Computed values

The Mn_Ru-N_i pair in Ru (P63/mmc, No. 194) (supercell, N_sites = 96) was studied in PBEsol on rescaled r²SCAN geometries (remark: not checked against measurements; the functionals find different magnetic states; only an order of magnitude, with no vibrational entropy), where its log₁₀ K_pair at 100 °C (dilute-limit equilibrium ratio of pair concentration to the product of isolated-solute concentrations, all per host atom) equals 8.7 and its log₁₀ K_pair at 400 °C (dilute-limit equilibrium ratio of pair concentration to the product of isolated-solute concentrations, all per host atom) equals 5.2.
Within RPBE on rescaled r²SCAN geometries, the Co_Cu-C_i pair in Cu (Fm-3m, No. 225) (supercell, N_sites = 108) (remark: not checked against measurements; the functionals find different magnetic states; only an order of magnitude, with no vibrational entropy) is found to have a log₁₀ K_pair at 100 °C (dilute-limit equilibrium ratio of pair concentration to the product of isolated-solute concentrations, all per host atom) of 12.7 and a log₁₀ K_pair at 400 °C (dilute-limit equilibrium ratio of pair concentration to the product of isolated-solute concentrations, all per host atom) of 7.4.
Within PBEsol on rescaled r²SCAN geometries, the Ti_Mo–Cl_Mo defect pair in Mo (Im-3m, No. 229) (supercell, N_sites = 108) (remark: not checked against measurements; only an order of magnitude, with no vibrational entropy) is found to have a log₁₀ K_pair at 100 °C (dilute-limit equilibrium ratio of pair concentration to the product of isolated-solute concentrations, all per host atom) of 2.4 and a log₁₀ K_pair at 400 °C (dilute-limit equilibrium ratio of pair concentration to the product of isolated-solute concentrations, all per host atom) of 1.6.